YAgP2S6 (space group P-31c, trigonal)
functional: r²SCAN+rVV10
monolayer thickness excluding van der Waals radii: 3.40 Å
layer strain upon isolation from the bulk: 0.0 %
interlayer spacing in the crystal: 6.50 Å
closest interlayer contact distance: 3.71 Å